DFT results

r2SCAN+D3(BJ)-ATM predicts that the (110) surface of CuGe3As4 [Pmn2_1] (10.4 Å thick film) has an E_vac − E_CBM of 4.60 eV.

LDA predicts that a sheet of In2TeS [R3m] (2 layers) (remark: doubtful) has an E_vac − E_CBM of 5.50 eV.

In the lab, BaSnO3 (Pm-3m) shows an electron affinity of 3.91 eV. PBEsol gives the (010) surface of barium metastannate [C2/c] (10.4 Å thick film) an E_vac − E_CBM of 2.60 eV.

LAK predicts that the (010) surface of InAl2P2As [Cm] (10.0 Å thick film) has an E_vac − E_CBM of 4.14 eV.

r2SCAN predicts that the (100) surface of In2Ga2AlN5 [C2] (14.8 Å film) has an E_vac − E_CBM of 5.28 eV.

LDA gives the (100) surface of MgAg2SiS4 [I-42m] (13.7 Å thick film) an E_vac − E_CBM of 5.08 eV.

HISS predicts that the (100) surface of BaMgBiH [P4/nmm] (7.1 Å film) has an E_vac − E_CBM of 2.58 eV.

r2SCAN predicts that the (001) surface of LaAl3O6 [C2/c] (10.9 Å thick film) has an E_vac − E_CBM of 1.94 eV.

HSE06 predicts that the (100) surface of SnGe3 [P2/m] (13.6 Å film, hydrogen-capped) (remark: doubtful: this k-mesh is coarse for a metal) has an E_vac − E_CBM of 4.10 eV.

BEEF-vdW predicts that a two-dimensional structure of Ag2HfCl6 has an E_vac − E_CBM of 4.47 eV.

MGGAC predicts that a sheet of Zr3S5Te [P31m] (2 layers) has an E_vac − E_CBM of 5.32 eV.

HSE12 predicts that the (110) surface of In2AlP3 [Cmc21] (11.9 Å film) has an E_vac − E_CBM of 3.38 eV.

r2SCAN+rVV10 predicts that a two-dimensional structure of SnHfSe3 [P2_1/m] (1-layer) has an E_vac − E_CBM of 4.77 eV.

r2SCAN predicts that the (10-10) surface of Ba3Se2Po [P-3m1] (4.1 Å thick film) has an E_vac − E_CBM of 2.09 eV.

optPBE-vdW predicts that a two-dimensional structure of silicon monotelluride [Cmc2_1] (1-layer) has an E_vac − E_CBM of 4.30 eV.

r2SCAN+D3(BJ) gives a sheet of Hf3PtSe8 [C2/m] (2 layers) an E_vac − E_CBM of 4.94 eV.

LDA predicts that the (010) surface of CsTlCu2Cl4 [I222] (11.9 Å thick film) has an E_vac − E_CBM of 2.84 eV.

LDA predicts that the (11-20) surface of CaZnSi [P6_3/mmc] (8.4 Å thick film) has an E_vac − E_CBM of 3.28 eV.

r2SCAN+D3(BJ) gives a two-dimensional structure of RaGa2Br6 [R3] (1-layer) an E_vac − E_CBM of 3.14 eV.

HSE06 gives the (010) surface of Bi3SbTe6 [P2_1/m] (8.6 Å thick film) an E_vac − E_CBM of 3.91 eV.

HISS gives the (10-10) surface of Rb2LiCrI6 [P-3m1] (20.5 Å thick film) an E_vac − E_CBM of 3.90 eV.

HISS+SOC gives a two-dimensional structure of PoSbBr [P3m1] (2L) (remark: doubtful) an E_vac − E_CBM of 6.47 eV.

PBEsol predicts that the (100) surface of Mg3SnSe4 [I-42m] (15.4 Å thick film) has an E_vac − E_CBM of 5.29 eV.

HSEsol predicts that a (110) slab of silver monobromide (~14 Å thick, outermost Ag replaced by Rb) has an E_vac − E_CBM of 0.99 eV.

r2SCAN predicts that a two-dimensional structure of Ga3SeS2 (remark: doubtful) has an E_vac − E_CBM of 3.53 eV.

HISS+SOC predicts that the (100) surface of CaGa2SiN4 [I-42m] (4.9 Å thick film) has an E_vac − E_CBM of 4.19 eV.

vdW-DF gives the (110) surface of antifluorite Li2S [Fm-3m] (4.0 Å film) an E_vac − E_CBM of 1.52 eV.

PBEsol gives the (100) surface of InPS2Se2 [C2] (14.7 Å thick film) an E_vac − E_CBM of 4.37 eV.

rev-vdW-DF2 gives a two-dimensional structure of HfSeH2 [R-3m] (3L) an E_vac − E_CBM of 4.81 eV.

HSE06 predicts that the (100) surface of InAl2P2Sb [I-4m2] (8.2 Å film) has an E_vac − E_CBM of 3.91 eV.

r2SCAN gives the (100) surface of Ag2B2SSe3 [C2] (4.5 Å film) an E_vac − E_CBM of 4.33 eV.

HSE06+D3 predicts that a two-dimensional structure of YTeBr [Pmmn] (1-layer) has an E_vac − E_CBM of 3.80 eV.